Simulation summary

At the r²SCAN level, the La-Co-Ni compound La3Co7Ni2 in R-3m, No. 166 shows a Ni 3d orbital occupancy per atom of 8.9 and an occupied Ni 3d band centre relative to E_F of -1.67 eV. According to r²SCAN, the scandium zinc germanide ScZn2Ge in P4/mmm, No. 123 has a Sc 3d orbital occupancy per atom of 2.3, an occupied Sc 3d band centre relative to E_F of -2.19 eV, a Zn 3d orbital occupancy per atom of 10, an occupied Zn 3d band centre relative to E_F of -7.68 eV, a Ge 4s orbital occupancy per atom of 1.6 and an occupied Ge 4s band centre relative to E_F of -8.93 eV. According to r²SCAN, MAX-phase CGaNb2 has a Nb 4d orbital occupancy per atom of 4.1, an occupied Nb 4d band centre relative to E_F of -3.27 eV, a Ga 4s orbital occupancy per atom of 1.1, an occupied Ga 4s band centre relative to E_F of -6.49 eV, a Ga 4p orbital occupancy per atom of 2.1 and an occupied Ga 4p band centre relative to E_F of -2.98 eV. According to r²SCAN, BaAg4Ga2 in Cmmm has a Ga 4p orbital occupancy per atom of 2.7 and an occupied Ga 4p band centre relative to E_F of -2.32 eV. At the r²SCAN level, the lanthanum tin silicide La4Sn2Si in C2/m, No. 12 shows a La 5d orbital occupancy per atom of 2.1, an occupied La 5d band centre relative to E_F of -1.64 eV, a La 4f orbital occupancy per atom of 0.1, an occupied La 4f band centre relative to E_F of -1.18 eV, a Sn 5s orbital occupancy per atom of 1.4 and an occupied Sn 5s band centre relative to E_F of -7.01 eV. According to r2SCAN+rVV10, C15H10BrClO3 in P-1, No. 2 has a Br 4p orbital occupancy per atom of 5.0, an occupied Br 4p band center relative to the valence band maximum of -2.00 eV, a Cl 3p orbital occupancy per atom of 5.1 and an occupied Cl 3p band center relative to the valence band maximum of -2.93 eV. At the r2SCAN+U level, ludwigite-type BCrNi2O5 shows an O 2p orbital occupancy per atom of 5.1 and an occupied O 2p band center relative to the valence band maximum of -4.17 eV. At the r²SCAN level, the Ti-Co-Ir-Al compound TiCo3Ir2Al2 in P-4m2, No. 115 shows a Ti 3d orbital occupancy per atom of 2.9, an occupied Ti 3d band centre relative to E_F of -3.02 eV, a Co 3d orbital occupancy per atom of 7.8, an occupied Co 3d band centre relative to E_F of -2.61 eV, an Ir 5d orbital occupancy per atom of 8.1 and an occupied Ir 5d band centre relative to E_F of -3.73 eV. According to r2SCAN+rVV10, the sodium gallium protactinium chloride NaGa2PaCl8 in P2/m, No. 10 has a Cl 3p orbital occupancy per atom of 5.3 and an occupied Cl 3p band center relative to the valence band maximum of -3.18 eV. According to r2SCAN+rVV10, RbInSn2Cl6 in C2/c has a Rb 4p orbital occupancy per atom of 6.0, an occupied Rb 4p band center relative to the valence band maximum of -9.80 eV, an In 5s orbital occupancy per atom of 1.8, an occupied In 5s band center relative to the valence band maximum of -2.18 eV, an In 5p orbital occupancy per atom of 0.9 and a Sn 5s orbital occupancy per atom of 1.8. According to r²SCAN, the Pd-Pt-Sn compound Pd2PtSn8 in P-1, No. 2 has a Pd 4d orbital occupancy per atom of 9.3, an occupied Pd 4d band centre relative to E_F of -3.71 eV, a Pt 5d orbital occupancy per atom of 9.0, an occupied Pt 5d band centre relative to E_F of -3.81 eV, a Sn 5s orbital occupancy per atom of 1.5 and an occupied Sn 5s band centre relative to E_F of -7.11 eV. At the r²SCAN level, the Ag-Zn-Ga compound Ag3ZnGa3 in P6_3/m, No. 176 shows a Ga 4p orbital occupancy per atom of 2.3 and an occupied Ga 4p band centre relative to E_F of -4.31 eV. According to r²SCAN, FeGeOS in P2_12_12_1, No. 19 has a Fe 3d orbital occupancy per atom of 6.4, an occupied Fe 3d band center relative to the valence band maximum of -3.18 eV, a Ge 4s orbital occupancy per atom of 1.4, an occupied Ge 4s band center relative to the valence band maximum of -7.45 eV, a Ge 4p orbital occupancy per atom of 1.6 and an occupied Ge 4p band center relative to the valence band maximum of -4.60 eV. At the r²SCAN level, YbMgGa4 in P-6m2 shows an Yb 5d orbital occupancy per atom of 2.2, an occupied Yb 5d band centre relative to E_F of -3.98 eV, an Yb 4f orbital occupancy per atom of 13.7, an occupied Yb 4f band centre relative to E_F of -0.51 eV, a Ga 4s orbital occupancy per atom of 1.0 and an occupied Ga 4s band centre relative to E_F of -7.12 eV. At the r²SCAN level, the Yb-Rh-Sn compound YbRhSn in P-62m, No. 189 shows an Yb 5d orbital occupancy per atom of 1.9, an occupied Yb 5d band centre relative to E_F of -3.16 eV, an Yb 4f orbital occupancy per atom of 13.7, an occupied Yb 4f band centre relative to E_F of -0.33 eV, a Rh 4d orbital occupancy per atom of 8.5 and an occupied Rh 4d band centre relative to E_F of -2.25 eV. At the r²SCAN level, the Rh-Pt-In compound Rh4PtIn5 in P4/mmm, No. 123 shows an In 5p orbital occupancy per atom of 2.0 and an occupied In 5p band centre relative to E_F of -4.33 eV. According to r²SCAN, CS2SeY4 in P2/m, No. 10 has an Y 4d orbital occupancy per atom of 2.0, a C 2p orbital occupancy per atom of 3.4, an occupied C 2p band centre relative to E_F of -2.28 eV, a Se 4p orbital occupancy per atom of 4.6, an occupied Se 4p band centre relative to E_F of -4.98 eV and a S 3p orbital occupancy per atom of 4.7. According to r²SCAN, the Ca-La-Ir-Ga compound CaLaIr2Ga in Imm2, No. 44 has a Ga 4s orbital occupancy per atom of 1.3, an occupied Ga 4s band centre relative to E_F of -6.94 eV, a Ga 4p orbital occupancy per atom of 2.2 and an occupied Ga 4p band centre relative to E_F of -3.17 eV. According to r²SCAN, Eu3GdO16P4 in Cm, No. 8 has a Gd 4f orbital occupancy per atom of 7.1, an occupied Gd 4f band center relative to the valence band maximum of -2.35 eV, a P 3p orbital occupancy per atom of 1.0, an occupied P 3p band center relative to the valence band maximum of -5.14 eV, an O 2p orbital occupancy per atom of 4.9 and an occupied O 2p band center relative to the valence band maximum of -2.71 eV. At the r²SCAN level, the La-Ag-Au compound La2AgAu6 in P-3m1, No. 164 shows an Au 5d orbital occupancy per atom of 9.7 and an occupied Au 5d band centre relative to E_F of -4.50 eV. According to r2SCAN+rVV10, C19H13Cl2NO2S in P-1, No. 2 has a C 2p orbital occupancy per atom of 2.7, an occupied C 2p band center relative to the valence band maximum of -5.05 eV, a H 1s orbital occupancy per atom of 0.7, an occupied H 1s band center relative to the valence band maximum of -5.73 eV, an O 2p orbital occupancy per atom of 4.6 and an occupied O 2p band center relative to the valence band maximum of -4.12 eV. At the r2SCAN+rVV10 level, C8H7NO3 in Pc, No. 7 shows a C 2p orbital occupancy per atom of 2.6, an occupied C 2p band center relative to the valence band maximum of -4.90 eV, a H 1s orbital occupancy per atom of 0.6, an occupied H 1s band center relative to the valence band maximum of -6.19 eV, an O 2p orbital occupancy per atom of 4.7 and an occupied O 2p band center relative to the valence band maximum of -3.76 eV. At the r²SCAN level, the zirconium cobalt copper germanide Zr2CoCuGe2 in P3m1, No. 156 shows a Zr 4d orbital occupancy per atom of 3.2, an occupied Zr 4d band centre relative to E_F of -2.96 eV, a Co 3d orbital occupancy per atom of 7.9, an occupied Co 3d band centre relative to E_F of -2.08 eV, a Cu 3d orbital occupancy per atom of 9.7 and an occupied Cu 3d band centre relative to E_F of -4.22 eV. According to r²SCAN, L10 CdPt has a Pt 5d orbital occupancy per atom of 9.4, an occupied Pt 5d band centre relative to E_F of -2.82 eV, a Cd 4d orbital occupancy per atom of 10 and an occupied Cd 4d band centre relative to E_F of -9.01 eV. At the r2SCAN+rVV10 level, C10H4I2 in P2_1/c, No. 14 shows a C 2p orbital occupancy per atom of 3.1, a H 1s orbital occupancy per atom of 0.7, an occupied H 1s band center relative to the valence band maximum of -5.90 eV, an I 5p orbital occupancy per atom of 4.8 and an occupied I 5p band center relative to the valence band maximum of -2.59 eV. According to r²SCAN, the Sc-Zn-Sn compound Sc2ZnSn in P4/mmm, No. 123 has a Sn 5p orbital occupancy per atom of 3.5 and an occupied Sn 5p band centre relative to E_F of -2.86 eV. According to r²SCAN, the Ca-Ni-Zn compound CaNi6Zn6 in Immm, No. 71 has a Ni 3d orbital occupancy per atom of 9.0, an occupied Ni 3d band centre relative to E_F of -1.69 eV, a Zn 3d orbital occupancy per atom of 10 and an occupied Zn 3d band centre relative to E_F of -7.37 eV. According to r²SCAN, the lutetium chromium silicide LuCr2Si2 in I4/mmm, No. 139 has a Si 3p orbital occupancy per atom of 3.1 and an occupied Si 3p band centre relative to E_F of -3.27 eV. At the r2SCAN+U level, Th2S3-type Ti2O3 in Pnma shows a Ti 3d orbital occupancy per atom of 2.2, an occupied Ti 3d band center relative to the valence band maximum of -3.65 eV, an O 2p orbital occupancy per atom of 5.0 and an occupied O 2p band center relative to the valence band maximum of -5.36 eV. According to r²SCAN, Na3Pu3SnS8 in R-3m has a S 3p orbital occupancy per atom of 4.7 and an occupied S 3p band centre relative to E_F of -2.98 eV. At the r²SCAN level, the Pt-Cu-Zn compound PtCuZn in P3m1, No. 156 shows a Pt 5d orbital occupancy per atom of 9.3, an occupied Pt 5d band centre relative to E_F of -3.31 eV, a Cu 3d orbital occupancy per atom of 9.8, an occupied Cu 3d band centre relative to E_F of -2.75 eV, a Zn 3d orbital occupancy per atom of 10 and an occupied Zn 3d band centre relative to E_F of -7.52 eV. At the r2SCAN+rVV10 level, NH4InI4 in I41/a shows a N 2p orbital occupancy per atom of 4.2, an occupied N 2p band center relative to the valence band maximum of -8.82 eV, a H 1s orbital occupancy per atom of 0.5, an occupied H 1s band center relative to the valence band maximum of -8.82 eV, an In 5s orbital occupancy per atom of 1.0 and an occupied In 5s band center relative to the valence band maximum of -5.69 eV.